Calculated properties

compound & space group & theory & B$_0$ [GPa] \\
\hline
Nb3 W1 & P2/m, No. 10 & PET-OMat-S (machine-learned potential) & 197 \\